{"compound": "AlTe₂Tl", "space_group": "I4/mcm", "method": "DFT-PBE", "theoretical density [g/cc]": 6.21, "E_compound − E_competing phases [meV atom⁻¹]": -61, "atomization energy per atom [eV/atom]": 3.03}
{"compound": "ReRuRh", "space_group": "Cmcm", "method": "DFT-r2SCAN", "shear modulus μ [GPa]": 197, "Young's modulus [GPa]": 497}
{"compound": "vanadium dibromide", "space_group": "Fd3̄m", "method": "r2SCAN+U", "theoretical density [g/cc]": 4.40, "E_compound − E_competing phases [meV atom⁻¹]": -218, "measured": "VBr2 (hexagonal, P-3m1): density = 4.58 g/cm³"}
{"compound": "CoF₄K", "space_group": "P2₁/m", "method": "r2SCAN+U", "formation energy [eV/atom]": -2.50}
{"compound": "C15 LaOs₂", "space_group": "Fd3̄m", "method": "DFT-PBE", "magnetic moment per atom [μB per atom]": 0.00}
{"compound": "copper(I) perrhenate", "space_group": "P6₃", "method": "DFT-r2SCAN", "theoretical density [g/cc]": 3.60, "atomization energy per atom [eV/atom]": 5.20, "measured": "CuReO4 (phase not stated): density = 5.7 g/cm³"}
{"compound": "BiI₂SeTl", "space_group": "P2₁/m", "method": "r2SCAN+rVV10", "cell volume per atom [Å3/atom]": 37.5}
{"compound": "IrO₄V", "space_group": "Pmmm", "method": "DFT-r2SCAN", "computed band gap [eV]": 0.00}